{"formula": "Al2Ag2Se3Te", "sg": "C2, #5", "xc": "hybrid DFT (HSE06)", "a [Å]": 12.66, "b [Å]": 6.057, "c-axis length [Å]": 6.169}
{"formula": "VHfSe3Te", "sg": "Cm, #8", "xc": "rVV10", "a [Å]": 14.23, "b [Å]": 3.654, "c-axis length [Å]": 6.408, "crystallographic density D_x [g/cm3]": 6.520, "mean NN distance [Å]": 2.626, "β (conventional cell) [°]": 114.8}